Computed values

Crystal	Case	Functional	Remark	Result
P substituting for Mo at the coincidence interface of tetragonal MoSi2(110) with Si-terminated 3C-SiC(111)	areal solute density 1/0.71 nm⁻², commensurate 4:9 surface cells, θ = 0.1°, ε(SiC) = -2%, -2.3%	r²SCAN	not checked against measurements; an idealized interface, with no sites tried inside the SiC	free-surface segregation energy from a substitutional site in bulk MoSi2 (negative if bound) (solute on the MoSi2 fracture surface) -4.47 eV
Co substituting for Si at the coincidence interface of tetragonal MoSi2(110) with β-Si3N4(0001)	areal solute density 1/0.53 nm⁻², commensurate 3:1 surface cells, θ = 29.9°, ε(Si3N4) = 3.1%, 2.8%	r²SCAN	not checked against measurements; an idealized interface, with no sites tried inside the Si3N4; the fracture surfaces are metastable; includes a transfer of charge that parted faces wouldn't have	free-surface segregation energy from a substitutional site in bulk MoSi2 (negative if bound) (solute on the Si3N4 fracture surface) -0.44 eV
P occupying Si sites at the coincidence-lattice interface of tetragonal MoSi2(110) against N-terminated TiN(111)	areal solute density 1/0.71 nm⁻², commensurate 4:9 surface cells, θ = 0.1°, ε(TiN) = 0.9%, 0.6%	r²SCAN	not checked against measurements; an idealized interface, with no sites tried inside the TiN; the fracture surfaces are metastable	free-surface segregation energy from a substitutional site in bulk MoSi2 (negative if bound) (solute on the MoSi2 fracture surface) -1.51 eV
Mo-site S substitution at the coincidence interface joining tetragonal MoSi2(110) to Ru(0001)	one solute atom per 1.24 nm², with Ru strained 1.6% and 1.3% to fit a 7:19 surface-cell match at 4.2° rotation	r²SCAN	not checked against measurements; an idealized interface, with no sites tried inside the Ru; the conductor would break within itself first	free-surface segregation energy from a substitutional site in bulk MoSi2 (negative if bound) (solute on the MoSi2 fracture surface) -6.60 eV